Computed values

## the aqueous conversion of [AgBr(H2O)2] (distorted T-shaped, singlet) to [AgBr(H2O)] (linear, singlet), balanced by liquid water
r2SCAN-D4/SMD//B3LYP-D4 with no outer waters results
remark: not checked against measurements
ΔG° at 25 °C: -1.9 kJ mol⁻¹

## individual Zr atom on an uncovered MgO(100) substrate
HSE06//r2SCAN+rVV10 results
remark: the same calculation in r2SCAN+rVV10 missed its lab check on barriers; functionals disagree on its spin
E_d (hopping, easiest direction): 0.662 eV

## amorphous InGaZnO4 of low density (4.75 g/cm³), O atom (bonded to 2 Ga and 1 Zn; to 1 Ga and 2 Zn without the defect; 2.46 Å from the defect) at an O vacancy holding one H (charge +1; as H on metal; the missing O was bonded to 2 In and 1 Ga; nearest metals Ga at 1.7 Å, In at 2.2 Å, In at 2.3 Å, Ga at 3.0 Å and Zn at 3.1 Å)
r²SCAN results
remark: such values missed their lab check; a learned potential made the glass; the sign means little, as η is near 1
¹⁷O C_Q: -4.55 MHz
η (EFG): 0.96

## fluorinated wurtzite ZnO(10-10), with 11.9 F per nm², F atom (bonded to Mo, and to Zn of the surface; one of 2 alike) of intact adsorbed MoF6, coverage 0.75 per nm²
HSE06 ΔSCF on r2SCAN+rVV10 geometries results
remark: its lab check passed, but had no case like this; the surface is metastable, as it has a lower form; partly dissociated, with a bond stretched by over 18%; at best metastable, as a reacted form is lower; a bond of the surface opens
BE(F 1s) relative to E_vac of the surface prior to adsorption (single-line experimental calibration): 691.78 eV

## alpha-quartz SiO2 (P3221), Al on Si's site next to interstitial K, charge +1, spin 1/2, about C1 symmetry, nucleus: Si with 4 O at 1.60 to 1.63 Å, 3.47 Å from the atom with the most spin
PBEsol on HSE06 geometries results
remark: HSE06, which gave the structure, may spread the hole too far; the isotropic part lacks core polarization
isotropic hyperfine constant a(²⁹Si): 12.0 MHz
axial spin-dipolar term b of the ²⁹Si A-tensor (A∥ = a_iso + 2b): 0.54 MHz

## amorphous InGaO_x (In/Ga = 2/1), In atom (bonded to 5 O; to 6 O without the defect; 2.62 Å from the defect) at an O vacancy holding one H (charge +1; as H on metal; the missing O was bonded to 1 In and 2 Ga; nearest metals Ga at 1.8 Å, Ga at 2.0 Å, In at 2.6 Å, In at 3.3 Å and In at 3.3 Å)
r²SCAN results
remark: such values missed their lab check, which had only other elements; a learned potential made the glass
¹¹⁵In NMR quadrupolar coupling parameter C_Q: 164 MHz
η (EFG): 0.31

## zinc-blende GaAs (F-43m), Ga on As's site next to Zn on Ga's site, charge 0, spin 1/2, about Cs symmetry, nucleus: As with 4 Ga at 2.45 to 2.46 Å, 8.03 Å from the atom with the most spin, mean of 2 alike
HSE results
remark: probably depends on the cell's size; rough, as it's sensitive to the k-mesh
arsenic-75 quadrupolar coupling constant C_Q: -7.54 MHz
quadrupole asymmetry parameter: 0.37

## Cl/W(110) at a coverage of 3.5 atoms/nm², recoil ejection of WCl from the surface, kick along the outward normal to the group WCl as a whole with ligands that it shared with its neighbours, which has 10 W-W and 2 Cl-W bonds to the surface and whose W lies 1.91 Å below the highest atom, 0.85 nm² cell at 0 K, one trajectory after a recoil of 12.74 eV
r2SCAN molecular dynamics results
z(159.84 fs) − z(0) for WCl: 3.51 angstrom
z(208.24 fs) − z(0) for WCl: 4.04 angstrom
z(261.83 fs) − z(0) for WCl: 4.52 angstrom

## HfB2 (P6/mmm), Co migration by the vacancy mechanism, on Hf's site, paired with a vacancy of Hf, rich limits set by the pure elements or spontaneous vacancies, ignoring other compounds
r²SCAN results
remark: this method missed its lab check; may not be converged with the cell's size; an upper bound; diffusion in real samples may be far faster
Q with thermal equilibrium vacancies (Hf-rich limit): 9.40 eV
Q with thermal equilibrium vacancies (B-rich limit): 6.19 eV

## amorphous InGaO_x (In/Ga = 1/2), O atom (bonded to 1 In and 3 Ga; 2.87 Å from the defect) at an O vacancy holding one H (charge -1; as H on metal; the missing O was bonded to 1 In and 2 Ga; nearest metals Ga at 1.7 Å, Ga at 1.9 Å, In at 2.2 Å, In at 3.2 Å and Ga at 3.5 Å)
r²SCAN results
remark: not checked against measurements; a learned potential made the glass; the structure isn't a minimum in HSE06; metals trap two of the electrons, and in HSE06 such forms are almost never as stable as charge +1; without the cell's charged background, about 0.2 eV higher per unit of positive charge; with the core hole its sign may differ
initial-state O 1s core-level binding energy shift relative to the O average in the defect-free film: -0.17 eV
change in the atom's initial-state O 1s binding energy on introducing the defect: -0.19 eV

## B-substituted rutile TiO2 with interstitial hydrogen (16-f.u. supercell, 1 B_Ti, 1 H_i), lowest arrangement found, stress-free, space group P1, the ideal rutile cell's axes a ≤ b, single domain at 0 K and fixed strain
DFT-LDA results
remark: the same calculation in r2SCAN+rVV10 missed its lab check; the rutile cell can't hold a distortion that may lower it; the cell is polar, so this may be a frozen ferroelectric's response; undoped rutile TiO2 comes out much too soft
mean static relative permittivity: 119
static k-value in the a direction: 96.7
static relative permittivity along the b axis: 110
static relative permittivity along the c axis: 151

## bare monoclinic HfO2(001) substrate, ordered monolayer of the carboxylic acid C13H23F3O2 (R-COOH → RCOO* + H*, R = 12,12,12-trifluorododecyl, H* on a surface anion), 3.79 molecules per nm², 1 per cell
rev-vdW-DF2 results
remark: this kind of calculation missed its lab check; such changes were mostly too negative; the surface may rebuild to a lower form; includes a rearrangement of the surface
work function change upon coating (vacuum level shift, no band bending): -0.74 eV

## β-Si3N4(0001) with 6.0 NH2/nm² and 6.0 NH/nm², band of the N-H stretch of weakly hydrogen-bonded NH2 bonded to Hf and Si (the lower in wavenumber of 2 such; one mode per cell) at the reacting site after the step N-H* + HfBr4 → N-HfBr3* + HBr, 1.5 nm² cell
r2SCAN+rVV10 results
remark: the product may have lower forms
mean bond length ⟨r⟩ of the stretching bonds: 1.025 angstrom
interatomic force constant along the bond axis, from the Cartesian Hessian: 36.6 eV/Å²
H···Br hydrogen bond distance: 2.37 angstrom

## gaseous Mo(iPr-amd)(C5Me5)(C3H9NSi) (C3H9NSi has SMILES C[Si](C)(C)[N-2]), from the crystal with space group P21/c, 8 formula units per primitive cell
r2SCAN on an unrelaxed geometry taken from a crystal results
energy of the S = 1 state relative to the S = 0 state: 142 kJ mol⁻¹

## added Co atom in a-As2Se3, Fermi level at mid-gap
DD-PBE0 on r2SCAN geometries results
remark: the same calculation in r2SCAN missed its lab check; a learned potential made the glass; the guest binds to a flaw of the glass in some cells
stable charge state q: 0.00 e

## gaseous SeMeBr, name: bromo(methyl)selenium
G0W0@ωB97X-D3(BJ)//ωB97X-D3(BJ) results
ionisation energy of occupied level 1, counted from the highest, degenerate levels grouped: 8.7 eV
ionisation energy of occupied level 2, counted from the highest, degenerate levels grouped: 10.6 eV
ionisation energy of occupied level 3, counted from the highest, degenerate levels grouped: 11.5 eV
ionisation energy of occupied level 4, counted from the highest, degenerate levels grouped: 12.2 eV
ionisation energy of occupied level 5, counted from the highest, degenerate levels grouped: 13.3 eV
ionisation energy of occupied level 6, counted from the highest, degenerate levels grouped: 15.4 eV

## Cl-terminated Si0.5Ge0.5(100)-(2×1) with one Cl per dimer atom, etch step (*Ge)(*Si)GeCl2 + HCl(g) → (*Ge)GeCl3 + *SiH (HCl breaking the Ge-Si back bond; once the site has reacted with 1 HCl), at the Ge that starts bonded to Cl at 2.17, Cl at 2.18, Si at 2.41 and Ge at 2.45 Å, whose 2.41 Å bond breaks, 1.22 nm² cell
r2SCAN+rVV10 results
remark: includes the strain of a crowded layer; one random arrangement of the alloy
Ge-Cl distance at the transition state (a bond that the reaction forms): 2.49 Å
Si-H distance at the transition state (a bond that the reaction forms): 1.85 Å
scissile Cl–H bond length in the transition structure: 1.47 angstrom
scissile Ge–Si bond length in the transition structure: 3.11 angstrom
lower bound on the wavenumber of the unstable (imaginary) mode at the TS: 670 cm⁻¹

## fifth intermediate in the aqueous cleavage of the Si-N bond of SiF3-NHSi(OH)3 (a cluster model of silicon nitride) by water (helped by H3PO4), 3 further explicit waters, etchant at 1 mol/L, associative path; at this point: adduct
B3LYP-D4/C-PCM results
distance between the central Si and the leaving N: 1.960 angstrom

## TiO2-terminated tetragonal SrTiO3(001), initially clean, with 0.8 HBr nm⁻² adsorbed, 1.21 nm² cell
r2SCAN+rVV10 results
Q_Bader (mean) of added Br bound to 1 Ti: -0.59 e
average Br–Ti distance for added Br with 1 bonded Ti neighbours: 2.419 angstrom

## hydroxylated α-Al2O3(0001), with 15.3 bridging OH per nm², reaction O-AlMeCl* + N2O → O-AlCl(OMe)* + N2 (oxidant's insertion; following O-H* + AlMe2Cl → O-AlMeCl* + CH4; the grafted Al is bonded to one O and two OH of the surface), 1.37 nm² cell
HSE06-D3(BJ)//r2SCAN+rVV10 results
calculated thin-slab band gap with surface states for the starting surface: 5.56 eV
energy of the slab's highest occupied state with respect to vacuum prior to reaction: -6.87 eV
pre-reaction slab LUMO (vs. vacuum): -1.31 eV
calculated transition-state bandgap of the thin slab with surface states included: 3.10 eV
calculated thin-slab band gap including surface states after the reaction and removal of any gaseous product: 5.96 eV
highest occupied level of the slab relative to the vacuum level after the reaction and removal of any gaseous product: -7.12 eV

## bare Co(0001), N atom (bonded to H and 2 C, and to Co of the surface) of intact adsorbed HNMe2, coverage 1.19 per nm²
r2SCAN ΔSCF on r2SCAN+rVV10 geometries results
remark: its lab check passed, but had no case like this
E_B(N 1s) (E_F = 0, calibrated to one experimental line): 399.82 eV

## 4H-silicon carbide, substitutional titanium on the silicon site adjacent to substitutional chlorine on the carbon site, 4H polytype, charge 0, spin 1/2, on the quasi-cubic site of C and the quasi-cubic site of Si, about Cs symmetry
PBEsol on HSE06 geometries results
remark: the ground state is unsure
total spin population on the C atoms: 0.17 electrons
total spin population on the Cl atoms: 0.04 electrons
total spin population on the Si atoms: 0.20 electrons
total spin population on the Ti atoms: 0.59 electrons

## cadmium selenide (CdSe) (P6_3mc, No. 186), substitutional In solute on the Cd site at the (0001) deformation fault (I2), charge +1
r2SCAN (VASP) results
remark: not checked against measurements; uncertain by about 0.01 eV from the potential step across the fault
dopant segregation energy at the site closest to the fault plane, taken from the side of the polar fault with the lower dopant energy, negative values meaning segregation is favored: 0.026 eV
dopant segregation energy at the most favorable site near the fault, taken from the side of the polar fault with the lower dopant energy, negative values meaning segregation is favored: 0.003 eV

## Si dangling bond (backed by two N and one O) with Al in place of the Si near the interface of SiO2 on Si3N4, 0.7 Å into the amorphous Si3N4 from interface 2
HSE results
remark: one site in one model; this method missed its lab check
isotropic hyperfine coupling constant A_iso of the 27Al nucleus with the most spin density, charge state -1: 1255.5 MHz